Simulation summary

tetragonal K₂MnCl₅ (P4/mmm, no. 123), double counting: following, kelvin: 600 | PBEsol+DMFT at 600 K, paramagnetic | paramagnetic bandgap Eg calculated with DMFT: 0.0 eV | largest long-lived local moment along one axis in paramagnetic DMFT: 4.1 μB | largest instantaneous local magnetic moment along one axis from DMFT: 4.15 μB
FeI2 (C2/m), double counting: following, kelvin: 600 | PBEsol+DMFT at 600 K, paramagnetic | paramagnetic bandgap Eg calculated with DMFT: 2.8 eV | largest long-lived local moment along one axis in paramagnetic DMFT: 3.9 μB | largest instantaneous local magnetic moment along one axis from DMFT: 3.89 μB